## monoclinic hafnium dioxide in P21/c, no. 14, Tc at the Hf position, charge 0, spin 3/2, about C1 symmetry, nucleus: O with 1 Tc at 2.02 Å and 2 Hf at 2.10 to 2.16 Å, 2.02 Å from the atom with the most spin
HSE06 results
¹⁷O isotropic hyperfine coupling constant: 0.30 MHz
uniaxial hyperfine constant b of the oxygen-17 nucleus (A∥ = a + 2b): 2.82 MHz
¹⁷O NQCC: -3.87 MHz
asymmetry parameter η: 0.31
spin-up minus spin-down electron count in the atom's Voronoi cell: 0.088 electrons
local p-channel spin population (PAW-sphere projection): 0.044 electrons

## alpha-aluminium oxide, Os at the Al position, charge 0, spin 1/2, about C3 symmetry, nucleus: O with 3 Al at 1.82 to 1.96 Å and 1 Os at 2.02 Å, 2.02 Å from the atom with the most spin, mean of 3 alike
PBEsol on HSE06 geometries results
¹⁷O isotropic hyperfine coupling constant: -1.66 MHz
uniaxial hyperfine constant b of the oxygen-17 nucleus (A∥ = a + 2b): -5.91 MHz
¹⁷O NQCC: -3.16 MHz
spin-up minus spin-down electron count in the atom's Voronoi cell: 0.042 electrons